Calculated properties

| Formula | Case | Method | Remark | Result |
|---|---|---|---|---|
| a-InZnO (In:Zn = 1:1) | Zn atom (bonded to 4 O; 3.40 Å from the defect) at an O vacancy (charge 0; the missing O was bonded to 3 In and 1 Zn; nearest metals In at 2.0 Å, In at 2.4 Å, Zn at 2.6 Å, In at 2.8 Å and Zn at 3.4 Å) | HSE06 on r2SCAN geometries | such values missed their lab check; a learned potential made the glass | ⁶⁷Zn quadrupole coupling constant (C_Q) -16.6 MHz |
| amorphous InGaZnO₄ (a-InGaZnO₄) | Zn atom (bonded to 5 O at 1.90 to 2.43 Å), defect-free, quenched sample 3 | r²SCAN | such values missed their lab check; a learned potential made the glass; the sign means little, as η is near 1 | ⁶⁷Zn quadrupole coupling constant (C_Q) 40.3 MHz; EFG tensor asymmetry 0.92 |
| a-InGaZnO (In:Ga:Zn = 3:1:1) | Zn atom (bonded to 5 O; to 4 O without the defect; 2.97 Å from the defect) at interstitial H (charge -1; as a hydroxyl; nearest metals Ga at 2.4 Å, Zn at 2.7 Å, Ga at 2.8 Å, Zn at 2.8 Å and Zn at 3.0 Å) | LAK on r2SCAN geometries | such values missed their lab check; a learned potential made the glass; it may ionize in a larger cell; metals trap two of the electrons, and in HSE06 such forms are almost never as stable as charge +1; includes a lasting rearrangement of the glass | ⁶⁷Zn quadrupole coupling constant (C_Q) 26.2 MHz |
| a-InGaZnO (In:Ga:Zn = 2:1:3) | Zn atom (bonded to 5 O; to 4 O without the defect; 2.91 Å from the defect) at interstitial H (charge -1; as a hydroxyl; nearest metals Zn at 2.5 Å, Zn at 2.6 Å, In at 2.7 Å, In at 2.9 Å and Zn at 2.9 Å) | r²SCAN | such values missed their lab check; a learned potential made the glass; it may ionize in a larger cell; metals trap two of the electrons, and in HSE06 such forms are almost never as stable as charge +1 | ⁶⁷Zn quadrupole coupling constant (C_Q) 21.0 MHz; EFG tensor asymmetry 0.17 |
| amorphous Ga-Zn oxide (Ga:Zn = 1:2) | Zn atom (bonded to 4 O at 1.94 to 2.14 Å), defect-free, quenched sample 2 | LAK on r2SCAN geometries | such values missed their lab check; a learned potential made the glass | ⁶⁷Zn quadrupole coupling constant (C_Q) 26.3 MHz |
| a-InGaZnO (In:Ga:Zn = 5:1:6) | Zn atom (bonded to 5 O; to 4 O without the defect; 3.60 Å from the defect) at an O vacancy holding two H (charge 0; as two H on metals; the missing O was bonded to 3 In; nearest metals In at 2.0 Å, In at 2.4 Å, In at 2.5 Å, In at 2.6 Å and In at 3.1 Å) | r²SCAN | such values missed their lab check; a learned potential made the glass; includes a lasting rearrangement of the glass | ⁶⁷Zn quadrupole coupling constant (C_Q) 14.3 MHz; EFG tensor asymmetry 0.73 |
| amorphous In-Ga-Zn oxide (In:Ga:Zn = 1:3:6) | Zn atom (neighbours O at 2.01, 2.08 and 2.11 Å; H at 1.70 Å; nearest metal Ga at 2.97 Å; 1.7 Å from the defect) at interstitial H (charge -1; as H on metal; nearest metals Zn at 1.7 Å, Zn at 1.7 Å, Zn at 2.9 Å, Ga at 3.0 Å and Zn at 3.3 Å) | r²SCAN | such values missed their lab check; a learned potential made the glass; usually not the lowest form at this charge; includes a lasting rearrangement of the glass | ⁶⁷Zn quadrupole coupling constant (C_Q) -12.1 MHz; EFG tensor asymmetry 0.56 |
| a-InGaZnO (In:Ga:Zn = 3:1:2) | Zn atom (bonded to 4 O at 1.90 to 2.02 Å), defect-free, quenched sample 3 | HSE06 on r2SCAN geometries | such values missed their lab check; a learned potential made the glass | ⁶⁷Zn quadrupole coupling constant (C_Q) 17.6 MHz |